Calculations on Fe3Pt6Ni2Ag (space group C2/m) with DFT (PBE) yield a crystal density of 15.11 g/cm^3, a nearest-neighbor distance averaged over all atoms of 2.652 Å, a cell parameter a of 9.328 Å, a lattice constant b of 5.536 Å, a unit-cell edge length c of 6.658 Å and an angle β between the conventional lattice vectors a and c of 92.42 deg.

With r2SCAN meta-GGA, we obtain for Sc2TaNbO8 (space group Cm) a crystal density of 5.367 g/cm^3, a nearest-neighbor distance averaged over all atoms of 1.947 Å, a cell parameter a of 15.70 Å, a lattice constant b of 3.716 Å, a unit-cell edge length c of 5.215 Å and an angle β between the conventional lattice vectors a and c of 90.00 deg.

With DFT (PBEsol), we obtain for LiNbO3-type MgTiO3 (space group R3c) a crystal density of 3.929 g/cm^3, a nearest-neighbor distance averaged over all atoms of 1.890 Å, a cell parameter a of 5.068 Å, a unit-cell edge length c of 13.70 Å and an average distance from Ti to its 6 nearest neighbors of 1.989 Å. As measured, it has a = 5.077, c = 13.716 Å (LiNbO3-type, quenched from 21 GPa and 1600 °C, measured at ambient pressure, powder X-ray diffraction). As measured, MgTiO3 (R-3) has a density of 3.91 g/cm³ (298 K).

With DFT (PBE), we obtain for Tl2ZnI3Cl (space group P2_1) a crystal density of 5.059 g/cm^3, a nearest-neighbor distance averaged over all atoms of 2.721 Å, a cell parameter a of 8.101 Å, a lattice constant b of 7.910 Å, a unit-cell edge length c of 9.684 Å and an angle β between the conventional lattice vectors a and c of 109.6 deg.

Calculations on Si7Ge (space group P-43m) with DFT (PBEsol) yield a crystal density of 2.734 g/cm^3, a nearest-neighbor distance averaged over all atoms of 2.364 Å, a cell parameter a of 5.468 Å, an average distance from Ge to its 4 nearest neighbors of 2.395 Å and an average distance from Si to its 4 nearest neighbors of 2.364 Å.

Calculations on K3GaCl6 (space group Fm-3m) with DFT (PBEsol) yield a crystal density of 2.322 g/cm^3, a nearest-neighbor distance averaged over all atoms of 2.679 Å, a cell parameter a of 10.46 Å and an average distance from K to its 6 nearest neighbors of 3.427 Å.

Calculations on KSn2SiP3 (space group Pmc21) with DFT (PBE) yield a crystal density of 3.449 g/cm^3, a nearest-neighbor distance averaged over all atoms of 2.580 Å, a cell parameter a of 3.848 Å, a lattice constant b of 19.77 Å, a unit-cell edge length c of 10.06 Å and an average distance from Sn to its 3 nearest neighbors of 2.604 Å.

With r2SCAN+D3(BJ), we obtain for Ti2Sn3Se10 (space group C2/m) a crystal density of 5.569 g/cm^3, a nearest-neighbor distance averaged over all atoms of 2.619 Å, a cell parameter a of 13.91 Å, a lattice constant b of 3.720 Å, a unit-cell edge length c of 14.35 Å and an angle β between the conventional lattice vectors a and c of 94.14 deg.